Computed values

compound & space group & method & N(E$_{F}$) [per eV per atom] \\
\hline
SrPtAs & I4$_{1}$md & r²SCAN & 0.36 \\
HoCu4In & F-43m & r²SCAN & 0.052 \\
Au$_{4}$GaSn$_{5}$ & Immm & r²SCAN & 0.38 \\
Ac$_{2}$H$_{5}$ & I4$_{1}$/amd & r²SCAN & 0.13 \\
Zr$_{3}$ZnS & Cmcm & r²SCAN & 0.86 \\
HfPd$_{6}$Zn & P4/mmm & r²SCAN & 0.61 \\
ZrRuRhIn & F$\bar{4}$3m & r²SCAN & 0.091 \\
ZrTi$_{2}$Nb$_{2}$ & P2/c & r²SCAN & 1.28 \\
VCrIrAl & F-43m & r²SCAN & 0.51 \\
SrIr$_{2}$Al$_{2}$ & P4/nmm & r²SCAN & 0.33 \\
LiAgRhCl$_{6}$ & P$\bar{3}$1c & r²SCAN & 0.45 \\
SrMnGaP & P4/nmm & r2SCAN+rVV10 & 0.43 \\
ScAg$_{2}$Zn & I$\bar{4}$m2 & r²SCAN & 0.48 \\
TiV$_{4}$S$_{8}$ & P6$_{3}$/mmc & r²SCAN & 0.26 \\
CaThH$_{4}$ & P4/mmm & r²SCAN & 0.24 \\
Y8Sn3AsTe4 & R-3m & r2SCAN+rVV10 & 0.20 \\
La$_{8}$Sn$_{2}$Ge & C2/m & r²SCAN & 1.04 \\
CrMnFe & I4mm & r²SCAN & 0.42 \\
PrNi$_{5}$Sn & P6$_{3}$/mmc & r²SCAN & 0.67 \\
MnPd$_{3}$Te$_{8}$ & C2/m & r2SCAN+rVV10 & 0.48 \\
Zr$_{2}$Mo$_{4}$Ga$_{3}$C$_{3}$ & C2/c & r²SCAN & 0.47 \\
Bi$_{5}$In$_{2}$O$_{12}$ & C2/m & r²SCAN & 0.22 \\
MgZr$_{5}$P$_{6}$ & C2/m & r²SCAN & 0.34 \\
Sr$_{2}$TiPd$_{3}$As$_{4}$ & P$\bar{4}$m2 & r²SCAN & 0.35 \\
BaSn$_{4}$ & I4/mmm & r²SCAN & 0.43 \\
LaRh$_{12}$B$_{6}$ & R$\bar{3}$m & r²SCAN & 0.74 \\
Cu$_{8}$Zn & I4/mmm & r²SCAN & 0.28 \\
YRuBN & P4/nmm & r²SCAN & 0.34 \\
Ca2Ni3RhP4 & P-4m2 & r²SCAN & 0.56 \\
Ta$_{3}$Nb$_{13}$ & Amm2 & r²SCAN & 1.35 \\
Y2ScZnO & P4/mmm & r²SCAN & 0.44 \\
MnAu2Zn3 & Cmmm & r²SCAN & 0.28 \\